Simulation summary

HSE06 band edges on the r2SCAN+rVV10 line-up predicts that a parallel-plate capacitor of wurtzite-type Ga$_{0.67}$Sc$_{0.33}$N(0001) with both Pd(111) plates grounded (MFM stack with abrupt interfaces, single-domain FE of 8 cation layers, lower-fraction cation in ordered zigzag chains, FCC palladium strained to the FE lattice) (remark: this method missed its lab check) has an electron barrier (interface that the polarization points away from) of 2.59 eV, an electron barrier (interface that the polarization points toward) of 2.44 eV, a hole barrier (interface that the polarization points away from) of 1.72 eV and a hole barrier (interface that the polarization points toward) of 1.88 eV. HSE06 band edges on the r2SCAN+rVV10 line-up gives a shorted capacitor of wurtzite Ga0.67Sc0.33N (0001) between Al-ended RhAl(001) electrodes (8 cation planes thick, ordered alloy with zigzag chains of the rarer cation, CsCl-type RhAl strained to fit the film, abrupt single-domain model) (remark: this method missed its lab check) an electron barrier (interface that the polarization points away from) of 0.97 eV, an electron barrier (interface that the polarization points toward) of 2.24 eV, a hole barrier (interface that the polarization points away from) of 3.35 eV and a hole barrier (interface that the polarization points toward) of 2.09 eV. RPBE on r2SCAN+rVV10 geometries predicts that a shorted capacitor of monoclinic (P21/c) Hf0.5Zr0.5O2 (001) between RuAl(110) electrodes (8 cation planes thick, ordered alloy, clamped to the polar phase's lattice, twofold axis a along the polar phase's long axis, CsCl-type RuAl strained to fit the film, abrupt single-domain model) (remark: the same calculation in HSE06 missed its lab check) has an electron barrier (mean of both interfaces) of 1.14 eV and a hole barrier (mean of both interfaces) of 2.80 eV. RPBE on r2SCAN+rVV10 geometries predicts that a zero-bias junction of FE Hf$_{0.5}$Zr$_{0.5}$O$_2$(001) (Pca2_1) with O-terminated RuO$_2$(100) on both sides (8 cation planes thick, ordered alloy, rutile RuO2 strained to fit the film, abrupt single-domain model, polarization counted from cubic fluorite, with 1/2 O removed for each outermost cation at its top interface, polarized away from the top interface) (remark: the same calculation in HSE06 missed its lab check; sensitive to spin) has an electron barrier (interface that the polarization points away from) of 1.92 eV, an electron barrier (interface that the polarization points toward) of 1.58 eV, a hole barrier (interface that the polarization points away from) of 2.22 eV and a hole barrier (interface that the polarization points toward) of 2.56 eV. spin-polarized r2SCAN+rVV10 on geometries relaxed without spin gives a shorted capacitor of wurtzite Al0.67Sc0.33N (0001) on Pt(111) and under W-ended WN(0001) (8 cation planes thick, ordered alloy with zigzag chains of the rarer cation, fcc Pt and NiAs-type WN strained to fit the film, abrupt single-domain model, polarized away from the top interface) (remark: the same calculation in HSE06 missed its lab check) an electron barrier (interface that the polarization points away from) of 0.73 eV, an electron barrier (interface that the polarization points toward) of 2.23 eV, a hole barrier (interface that the polarization points away from) of 2.68 eV and a hole barrier (interface that the polarization points toward) of 1.18 eV. LDA on r2SCAN+rVV10 geometries predicts that the Al(111)/Al$_{0.67}$Sc$_{0.33}$N(0001)/W(110) capacitor, listed top to bottom, with wurtzite Al$_{0.67}$Sc$_{0.33}$N, short-circuited (8 cation planes thick, ordered alloy with zigzag chains of the rarer cation, bcc W and fcc Al strained to fit the film, abrupt single-domain model, polarized away from the top interface) (remark: the same calculation in HSE06 missed its lab check; an electrode reconstructed) has an electron barrier (interface that the polarization points away from) of 0.72 eV, an electron barrier (interface that the polarization points toward) of 1.17 eV, a hole barrier (interface that the polarization points away from) of 2.16 eV and a hole barrier (interface that the polarization points toward) of 1.71 eV. LDA on r2SCAN+rVV10 geometries predicts that a shorted capacitor of polar (Pca21) Hf0.5Zr0.5O2 (001) between Mo(110) electrodes (8 cation planes thick, ordered alloy, bcc Mo strained to fit the film, abrupt single-domain model, polarization counted from cubic fluorite, with Ti in place of all the outermost cations at its top interface, polarized toward the top interface) (remark: the same calculation in HSE06 missed its lab check) has an electron barrier (interface that the polarization points toward) of 1.86 eV. RPBE on r2SCAN+rVV10 geometries gives an MFM capacitor at 0 V (ferroelectric: tetragonal P4mm BaTiO$_3$ (001), both electrodes: Al (001)) (17 cation planes thick, ending in BaO, fcc Al strained to fit the film, started as one domain, polarity named as it started) (remark: the same calculation in HSE06 missed its lab check; the film split into two opposed domains, so its polarization and field are only means; an electrode reconstructed; sensitive to spin; carriers spilled into the film in r2SCAN+rVV10, so barriers and fields reflect a pinned band edge, not the interface; rough, as the potential in the film isn't linear) an electron barrier (interface that the polarization points away from) of -0.39 eV, an electron barrier (interface that the polarization points toward) of -0.41 eV, a hole barrier (interface that the polarization points away from) of 2.25 eV and a hole barrier (interface that the polarization points toward) of 2.27 eV. TASK on r2SCAN+rVV10 geometries predicts that an MFM capacitor at 0 V (ferroelectric: tetragonal P4mm KNbO$_3$ (001), both electrodes: Ir (001)) (film of 16 cation layers, bottom termination NbO$_2$, top termination KO, face-centred cubic Ir electrodes matched to the film lattice, ideal abrupt interfaces, single-domain, P directed away from the bottom interface) (remark: the same calculation in HSE06 missed its lab check; sensitive to the k-mesh; a band edge is near the Fermi level in r2SCAN+rVV10, so carriers may spill into the film) has an electron barrier (interface that the polarization points away from) of 0.39 eV, an electron barrier (interface that the polarization points toward) of 0.16 eV, a hole barrier (interface that the polarization points away from) of 2.06 eV and a hole barrier (interface that the polarization points toward) of 2.28 eV. HSE06 band edges on the r2SCAN+rVV10 line-up predicts that a wurtzite-type Al$_{0.86}$Sc$_{0.14}$N(0001) capacitor with N-terminated NbN(111) electrodes at zero bias (single-domain film of 8 cation layers, zigzag-chain ordering of the minority cation, NaCl-type NbN coherently strained to the film) (remark: this method missed its lab check; an electrode reconstructed; an interface reacted) has an electron barrier (interface that the polarization points away from) of 3.41 eV, an electron barrier (interface that the polarization points toward) of 2.83 eV, a hole barrier (interface that the polarization points away from) of 1.16 eV and a hole barrier (interface that the polarization points toward) of 1.74 eV. PBEsol with a finer k-mesh on r2SCAN+rVV10 geometries predicts that a wurtzite Al$_{0.67}$Sc$_{0.33}$N (0001) film on a Pt(111) bottom contact and under a Pd(111) top contact, electrodes shorted (8 cation planes thick, ordered alloy with zigzag chains of the rarer cation, fcc Pt and fcc Pd strained to fit the film, abrupt single-domain model, polarized away from the top interface) (remark: the same calculation in HSE06 missed its lab check) has an electron barrier (interface that the polarization points away from) of 1.73 eV, an electron barrier (interface that the polarization points toward) of 1.81 eV, a hole barrier (interface that the polarization points away from) of 1.09 eV and a hole barrier (interface that the polarization points toward) of 1.00 eV. TASK on r2SCAN+rVV10 geometries predicts that a parallel-plate capacitor of wurtzite-type Al$_{0.67}$Sc$_{0.33}$N(0001) with both Mo(110) plates grounded (8 cation planes thick, ordered alloy with zigzag chains of the rarer cation, bcc Mo strained to fit the film, abrupt single-domain model, with Sc in place of all the outermost cations at its top interface, polarized away from the top interface) (remark: the same calculation in HSE06 missed its lab check; carriers spilled into the film in r2SCAN+rVV10, so barriers and fields reflect a pinned band edge, not the interface) has an electron barrier (interface that the polarization points away from) of -0.40 eV, an electron barrier (interface that the polarization points toward) of 1.95 eV, a hole barrier (interface that the polarization points away from) of 4.52 eV and a hole barrier (interface that the polarization points toward) of 2.17 eV. LDA on r2SCAN+rVV10 geometries gives a parallel-plate capacitor of wurtzite-type ZnO(0001) with both Ta(110) plates grounded (8 cation planes, bcc Ta electrodes strained to the film, single domain) (remark: the same calculation in HSE06 missed its lab check; an electrode reconstructed; an interface reacted; a band edge is near the Fermi level in r2SCAN+rVV10, so carriers may spill into the film) an electron barrier (interface that the polarization points away from) of -1.03 eV, an electron barrier (interface that the polarization points toward) of -0.52 eV, a hole barrier (interface that the polarization points away from) of 1.78 eV and a hole barrier (interface that the polarization points toward) of 1.27 eV. TASK on r2SCAN+rVV10 geometries gives a shorted capacitor of monoclinic (P21/c) HfO2 (001) between Rh(110) electrodes (8 cation planes thick, clamped to the polar phase's lattice, twofold axis a along the polar phase's long axis, fcc Rh strained to fit the film, abrupt single-domain model) (remark: the same calculation in HSE06 missed its lab check) an electron barrier (mean of both interfaces) of 2.17 eV and a hole barrier (mean of both interfaces) of 3.31 eV. PBEsol on r2SCAN+rVV10 geometries predicts that a zero-bias junction of FE Hf$_{0.5}$Zr$_{0.5}$O$_2$(001) (Pca2_1) with Ta-terminated TaN(111) on both sides (single-domain ordered alloy with 8 cation layers, abrupt contacts to rock-salt TaN strained to the film's lattice, zero of polarization at cubic fluorite, polarized away from the top contact, where 1/2 O is added per outermost cation) (remark: the same calculation in HSE06 missed its lab check; an electrode reconstructed) has an electron barrier (interface that the polarization points away from) of 0.55 eV, an electron barrier (interface that the polarization points toward) of 1.54 eV, a hole barrier (interface that the polarization points away from) of 3.51 eV and a hole barrier (interface that the polarization points toward) of 2.53 eV. LDA on r2SCAN+rVV10 geometries predicts that a polar o-phase (Pca21) Hf$_{0.5}$Zr$_{0.5}$O$_2$ (111) layer between two grounded Ir (111) contacts (6 cation planes thick, ordered alloy, fcc Ir strained to fit the film, abrupt single-domain model, polarization counted from cubic fluorite, with 1 O added for each outermost cation at its top interface, polarized away from the top interface) (remark: the same calculation in HSE06 missed its lab check) has an electron barrier (interface that the polarization points away from) of 2.77 eV, an electron barrier (interface that the polarization points toward) of 1.96 eV, a hole barrier (interface that the polarization points away from) of 1.13 eV and a hole barrier (interface that the polarization points toward) of 1.93 eV.